First-principles data

r2SCAN shifted to the HSE06 gap predicts that triclinic Rb₂Zn(H₂P₂O₇)₂·2H₂O in P1̄ has a RI at 589 nm (vibration direction 45° from a) of 1.51, an index of refraction at 51° to the b-axis for a wavelength of 589 nm of 1.53 and a n (λ = 589 nm, E at 25° to c) of 1.56.

r2SCAN shifted to the HSE06 gap predicts that NaGdP4O12 in P21/c has a RI at 589 nm (along b) of 1.57, a n (E ∥ a, λ = 589 nm) of 1.57 and a refractive index along c* at a wavelength of 589 nm of 1.60.